Calculated properties

r2SCAN+D3(BJ) gives Ga4Se3S [Pmc21] a cell parameter a of 3.711 Å, a lattice parameter b of 6.423 Å and a unit cell dimension c of 16.02 Å.
r2SCAN meta-GGA predicts that Fe substituting for In (site 3 of 3) in In6NPAs4 [C2] (1 in 24) (remark: doubtful: the moment doesn't fit the electron count, so bands are partly filled on this k-mesh) has a total magnetic moment per cell of 4.75 μB and a maximum spin magnetic moment on a single atom of 3.467 μB.
r2SCAN meta-GGA predicts that Ge4MoW (110) [P4/mmm] (11.7 Å film) has a surface energy of 1.85 J/m^2.
HSEsol predicts that NiRuY2 (110) [Fm-3m] (7.1 Å film) has an electron work function of 3.67 eV.
HSE06 hybrid DFT predicts that CaI6KSb (11-20) [P312] (15.7 Å film) has a valence band maximum below the vacuum level of 6.80 eV.
optB88-vdW predicts that BaLaNO [Pca21] (remark: doubtful: it includes the strain energy of another functional's geometry) has a ΔHf of -2.27 eV per atom.
N12 predicts that W2Mo3S10 [Cm] (remark: doubtful) has an average electron effective mass of 0.67 mₑ.
r2SCAN meta-GGA predicts that the (101) surface of LaPd4In2 [I4/mmm] (8.7 Å film) has an electron work function of 4.40 eV.
DFT-LDA predicts that AlInSc (11-20) [P-6m2] (9.3 Å film) has an electron work function of 4.29 eV.
HSEsol predicts that V2Pt3 [I4/mmm] has a mean density of states in a window of roughly ±0.2 eV centred on EF of 0.463 states/eV per atom.
HSE06 hybrid DFT predicts that RhTeY [F-43m] has a cell parameter a of 6.472 Å, a volumetric mass density of 7.827 g cm⁻³, a nearest-neighbor distance averaged over all atoms of 2.802 Å and a mean bond length at the Y site for 4-fold coordination of 2.802 Å.
r2SCAN meta-GGA gives Ag_{Au} in AlAu [Pnma] (6.25% Ag) (remark: doubtful: the cells may differ in a second way, such as a distortion that only some of them made, so their differences needn't come from the stated change) a mean density of states in a window of roughly ±0.4 eV centred on EF of 0.230 states/eV per atom.
r2SCAN+SOC predicts that HfN5Nb4 (100) [I4/m] (3.5 Å film) has an electron work function of 3.38 eV.
HSE06 hybrid DFT gives neutral v_{Sn} (site 2 of 4) in AuBi2Cu5Sn4 [P3m1] (36-atom cell, from the pure elements) (remark: doubtful: it includes the strain energy of another functional's geometry) a defect formation energy of 1.01 eV.
r2SCAN meta-GGA gives Cr4GeC2As [P-6m2] a total magnetic moment per atom of 0.69 μB per atom.
DFT (PBEsol) gives BaCu2In (11-20) [R-3m] (6.7 Å film) a calculated energy gap of 0.00 eV.
DFT (PBEsol) gives BiCaI6K [P312] an elastic tensor component C33 of 9.95 GPa, an elastic tensor component C44 of 3.80 GPa, a Poisson's ratio (Voigt–Reuss–Hill average) of 0.343, a polycrystalline P-wave velocity of 1.867 km s⁻¹, an isotropic aggregate VS of 0.913 km s⁻¹ and a Debye characteristic temperature from elastic data of 85.83 K.
r2SCAN meta-GGA predicts that neutral v_{Se} (next to 1 Ag and 3 In) in AgIn4SbSe8 [R3m] (28-atom cell, from the pure elements) has a defect formation energy of 2.72 eV.
PET-OMAD-S (machine-learned potential) predicts that Cu4GaTe5 [R3m] has a ΔHf of -0.03 eV per atom.
HSE06 hybrid DFT predicts that the (010) surface of Rb2PdO2 [Cmc21] (11.2 Å film) has a CBM depth below vacuum of 1.41 eV.
DFT (PBEsol) gives PTeY2 [R-3m] a mean density of states in a window of roughly ±0.2 eV centred on EF of 0.365 states/eV per atom and a ⟨vF⟩ of 6.022 10⁵ m/s.
r2SCAN meta-GGA gives W substituting for Hf (site 1 of 4) in TiHf4NbC6 [P3m1] (1 in 16) a cell parameter a of 3.218 Å, a unit cell dimension c of 15.74 Å, a ⟨d⟩ from the doped site to its 6 NNs of 2.226 Å and a volume change per atom of -1.017 %.
DFT (PBEsol) predicts that Pd2Pt5Zn [Pbam] has a mean density of states in a window of roughly ±0.4 eV centred on EF of 1.095 states/eV per atom.
r2SCAN+rVV10 predicts that Sn substituting for Mg in MgZr2N3 [Pnma] (1 in 8) (remark: doubtful: it includes the strain energy of another functional's geometry) has a ΔE_sub of 4.43 eV.